Calculated properties

1. lithium neodymium manganese germanide (LiNdMnGe$_{2}$) [I-4m2]: r2SCAN (remark: 4f moments left out) maximum on-site magnetic moment 3.78 μ_B, net magnetization 0.47 T, magnitude of the spin polarisation of the Fermi-level density of states 46 %, min(E$_{non}$-FM) − E$_{FM}$ 45 meV per magnetic atom